We ran r2SCAN+rVV10 on a shorted parallel-plate capacitor made of (0001)-oriented WZ Al₀.₆₇Sc₀.₃₃N and (111)-oriented, nitrogen-terminated HfN electrodes (8 cation layers thick, ordered alloy with zigzag minority-cation chains, rock-salt HfN strained to match the film, abrupt single-domain model, interface with the polarization pointing away from it) (remark: not checked against measurements; an electrode reconstructed) and found that its Sc(film)–Hf(electrode) contacts per unit interface area is 7.2 per nm², its length of the shortest contact between scandium in the film and hafnium in the electrode is 3.32 Å and its avg. contact length, film Sc to electrode Hf is 3.32 Å.